r2SCAN meta-GGA run on SrGe2 in P-3m1, #164 finished: calculated density = 5.08 g/cm^3, formation energy with respect to competing phases = -46 meV per atom, crystal binding energy relative to isolated atoms = 3.76 eV per atom, N(EF) = 0.09 per eV per atom